With optB88-vdW//rev-vdW-DF2, we obtain for CC(C)O* → CCO* + C* on Mo(110) (remark: not checked against measurements) a reaction energy (each species adsorbed separately) of -0.67 eV.